Simulation summary

compound; symmetry; theory; result
Ni4RuZn5; Pmmm; r2SCAN; B_0 175 GPa
La3CuZn2; P4/mmm; r2SCAN; B_0 52 GPa
GeAs2O4; P21/c; HSE06; computed band gap E_g 3.98 eV
Mg2InTaN4; I-42m; r²SCAN shifted to the HSE06 gap; "E_onset (direct absorption, α = 1/μm) 3.78 eV; computed absorption onset relative to the band gap 0.62 eV; E_onset (direct absorption, α = 10/μm) 4.32 eV; α_direct at λ = 589 nm 0.00 per μm; ideal solar cell efficiency for a 0.5 μm thick absorber with direct absorption only 0.3 %"
Ba3In2GeSi; Imm2; r2SCAN; B_0 35 GPa
Ra2PbThO6; R-3; r2SCAN; electron band mass 0.54 m_e
Na2Li2TiSe4; I-42m; r²SCAN+rVV10; electron band mass 2.70 m_e
CrFe2Zn; Cmm2; r2SCAN; "magnetic moment at the Cr site -0.55 μB; magnetic moment at the Zn site -0.03 μB"
K2Mo3O10; C2/c; r2SCAN; computed smallest direct gap 3.74 eV
Na2Ag2NiCl6; C2/m; r²SCAN+U+rVV10; "hull distance 40 meV atom⁻¹; mass per unit volume 3.78 g/cc"
Sr2CuZn4Ge3; P-4m2; r2SCAN; ΔH_f -0.38 eV atom⁻¹
Rb2HgSnTe4; I-42m; r²SCAN+rVV10; "mean Bader atomic volume of rubidium 27.3 Å^3; mean Bader atomic volume of mercury 27.9 Å^3; mean Bader atomic volume of tin 24.4 Å^3; mean Bader atomic volume of tellurium 44.9 Å^3"
Ta3ZnN; Cmcm; r2SCAN; "G-modulus 106 GPa; modulus of elasticity in tension 278 GPa; Poisson's ratio ν 0.31; mass per unit volume 14.6 g/cc; bulk modulus 243 GPa; universal anisotropy index A^U 0.90"
Cs3Ce3MnS8; R-3m; r²SCAN+rVV10; ΔH_f -1.82 eV atom⁻¹
C14H12CuN2O8S2; P-1; r²SCAN+rVV10; "C45 1.6 GPa; C46 -5.7 GPa; C56 -3.6 GPa"
GaTi4N2S; P-6m2; r2SCAN; "volume-specific absorption cross-section σ_abs/V of a small sphere in H₂O (400–700 nm) 17 μm²/μm³; volume-specific absorption cross-section σ_abs/V of a small sphere in H₂O (700–1350 nm) 5.5 μm²/μm³"
CrHPO3·2H2O; P212121; r²SCAN+U; B_0 48 GPa
Cu2NiMn3(PO4)6; P1; HSE06; computed smallest direct gap 1.91 eV
Cs2TeSe4; C2/m; r²SCAN + SOC; "spin splitting ΔE_VB 0.00 meV; spin-splitting coefficient α_VB 0.00 eV Å; spin-splitting energy ΔE (CB) 0.00 meV; spin-splitting coefficient α for conduction electrons 0.00 eV Å"
Sr2Au3Al4Sn; P-4m2; r2SCAN; "shortest Au–Al bond length 2.52 angstrom; shortest Al–Sn bond length 2.75 angstrom; shortest Sr–Al bond length 3.39 angstrom"
CaCuAu4; C2/m; r2SCAN; "unscreened free-electron (Drude) plasma energy 4.43 eV; lowest bare plasma energy over all polarisations 3.83 eV; −ε′/ε″ (633 nm) 0.64; solar absorptance of an opaque sample 35 %; VLT (10 nm film) 35 %; width of the hyperbolic frequency range 0.00 eV"
Nb2Pd9Sb; P4/mmm; r2SCAN; "Sb 5p electron count per atom (filled states) 3.4; centre of gravity of the occupied Sb 5p states with respect to the Fermi energy -4.02 eV"
LaAu3Ga3; Pmmn; r2SCAN; "shortest Au–Ga bond length 2.55 angstrom; shortest La–Au bond length 3.23 angstrom"
Sc2V3Ge4; P21/c; r2SCAN; total magnetic moment per atom 0.00 μB/atom